| compound | symmetry | system | functional | remark | result |
|---|---|---|---|---|---|
| GaSb | F$\bar{4}$3m, cubic | pure shear stress on the (111) plane in the [1$\bar{1}$0] direction | r²SCAN | - | lowest phonon frequency (over a small supercell's wavevectors without the translations, negative if imaginary, at 24.5% shear strain) 0.84 THz |
| CoAl | Pm$\bar{3}$m, cubic | under uniaxial strain perpendicular to (110), in-plane lattice parameters fixed | r²SCAN | run without spin, though a magnetic state lies lower at the highest stress; past the first instability in r2SCAN | lowest phonon frequency (over a small supercell's wavevectors without the translations, negative if imaginary, at 15% tensile strain) 3.10 THz; lowest phonon frequency (over a small supercell's wavevectors without the translations, negative if imaginary, at 18% tensile strain) 2.44 THz; lowest phonon frequency (over a small supercell's wavevectors without the translations, negative if imaginary, at 21% tensile strain) 0.97 THz |